Calculations on I₄NaSb [C2/m, monoclinic] with r2SCAN shifted to the HSE06 gap + spin-orbit coupling yield a static index of refraction (electronic only) of 2.56, an optical dielectric constant of 6.56, an index of refraction at 589 nm of 3.07, an optical birefringence (λ → ∞) of 0.118, a Δn at 589 nm of 0.374 and a threshold energy for direct absorption of 1 per micrometer of 1.90 eV.
Calculations on Pb₂Te₃Tl₂ [C2/m, monoclinic] with r2SCAN+rVV10 shifted to the HSE06 gap yield a static index of refraction (electronic only) of 4.08, an optical dielectric constant of 16.7, an index of refraction at 589 nm of 5.86, an optical birefringence (λ → ∞) of 0.470, a Δn at 589 nm of 1.667 and a threshold energy for direct absorption of 1 per micrometer of 1.45 eV.